[r2SCAN+rVV10] Y4Te3 in I-43d: quasi-static Q_LSPR (−ε1/ε2) at 633 nm = 0.34, solar absorptance αs (opaque) = 43 %, daylight transmittance of a 10 nm film = 39 %, interband ε2 averaged over 800–2500 nm = 52
[HSE06 hybrid DFT] Y4MnOS6 in P63mc: computed Eg = 3.1 eV
[r2SCAN+rVV10] Tl5Br2F3 in C2/m: mean atomic volume = 26 Å³/atom
[r2SCAN + spin-orbit coupling] FrTlSb in C2/m: spin-splitting energy ΔE (VB) = 0.00 meV, linear-in-k valence-band spin-splitting parameter = 0.00 eV Å, spin-splitting energy ΔE (CB) = 0.00 meV, conduction-band spin-splitting constant α = 0.00 eV Å
[r2SCAN meta-GGA] BaRh2Ga2 in I4/mmm: Ba 5d PDOS at EF (states/eV/Ba atom) = 0.30, Rh 4d PDOS at EF (states/eV/Rh atom) = 0.20, Ga 4s PDOS at EF (states/eV/Ga atom) = 0.047, Ga 4p PDOS at EF (states/eV/Ga atom) = 0.27
[HSE06 hybrid DFT] Ba4TaP4 in P42/nmc: computed Eg = 0.0 eV
[r2SCAN+rVV10] Ca4AsAt5 in C2/m: Vzz(As) = -0.91 ×10²¹ V/m², EFG asymmetry parameter η at the As site = 0.22, As quadrupolar coupling constant CQ (absolute value) = 6.83 MHz, highest nuclear quadrupole resonance frequency of arsenic = 3.44 MHz
[r2SCAN meta-GGA] LiCaTlPb in F-43m: mean atomic volume = 26 Å³/atom
[r2SCAN meta-GGA] Sc6Sn2CO in Fm-3m: Vzz(O) = 0.00 ×10²¹ V/m²
[r2SCAN meta-GGA] Sc5MoN6 in C2/m: ratio of bulk modulus to shear modulus = 1.29, P-wave velocity VP = 9.45 km s⁻¹, transverse acoustic velocity = 5.83 km s⁻¹, average sound velocity = 6.43 km s⁻¹, TD = 859 K, theoretical minimum κL = 2.4 W/m·K
[r2SCAN meta-GGA] Mg4Rh2PdAu in R-3m: Vzz(Rh) = -0.06 ×10²¹ V/m², EFG asymmetry parameter η at the Rh site = 0.00, Vzz(Pd) = -0.34 ×10²¹ V/m², EFG asymmetry parameter η at the Pd site = 0.00, Pd quadrupolar coupling constant CQ (absolute value) = 5.35 MHz, highest nuclear quadrupole resonance frequency of palladium = 1.61 MHz
[r2SCAN meta-GGA] YPtZn3 in P2_1/m: ρλ along the worst axis = 18.9 ×10⁻¹⁶ Ω m²